formula, system, method, remark, result
B on Si's site near the interface of pseudomorphic Si0.75Ge0.25 on Si(001), at a depth of 3.4 Å in the Si0.75Ge0.25 from interface 1, HSE06, one site in one model; shallow levels aren't counted, thermodynamically stable charge state for all Fermi levels in the Si0.75Ge0.25 gap -1 e
bare w-ZnO(10-10), "surface O atom (bonded to 2 Zn, and to W of the adsorbate; level with the adsorbate-free surface's top heavy atom) beside the adsorbed product of the step WF5* → WF4* + F* (earlier: WF6 dissociates at its bond to F), adsorbed at a surface density of 0.75 × 10¹⁴ per cm²", r2SCAN ΔSCF on r2SCAN+rVV10 geometries, "its lab check passed, but had no case like this; the product may have lower forms", initial-state component of the O 1s binding energy shift with respect to the substrate line 0.77 eV